Simulation summary

With r²SCAN+D3(BJ), we obtain for NaLiTa2O6 [R3] (R3 order with 23% unlike pairs) a ΔE relative to the R3 ordered structure (100% unlike pairs) of 212.4 meV per atom.